Calculations on a film of BaZrO3(100) on δ-NbN(100) with r2SCAN+rVV10 (remark: an idealized interface; this method failed its lab check) yield an inverse interface capacitance with frozen ions of -2.7 m²/F and an added equivalent oxide thickness with frozen ions of -0.9 Å.

With r2SCAN+rVV10 with HSE06 band edges, we obtain for monolayer phosphorene on NiAl(110) (remark: this method failed a lab check: a barrier's change between two contacts, against spectra) an electron barrier of 0.445 eV and a hole barrier of 1.073 eV.

With r2SCAN, we obtain for MoB on diamond(110) an interface energy of 4.04 J/m².

With r2SCAN, we obtain for the a-Al0.6Si0.4O1.7/InGaP2 interface (remark: a learned potential made the glass; this method failed its lab check) an insulator density of 2.423 g/cm³ and an insulator's optical permittivity of 2.313.